Calculated properties

With rev-vdW-DF2, we obtain for BaHgF4 [R-3m, no. 166] (fixed BaCdF4 cell) a calculated smallest direct gap of 2.479 eV.

With rSCAN, we obtain for HgZn3S2Te2 [P3m1] a calculated smallest direct gap of 0.310 eV.

With DFT (PBE), we obtain for BaPb2Zr3O9 [Amm2, no. 38] (under uniaxial strain of +2% in the [100] direction) a calculated smallest direct gap of 3.332 eV.

Calculations on SnSi2GeO8 [P1] with DFT (PBEsol) yield a calculated smallest direct gap of 3.186 eV.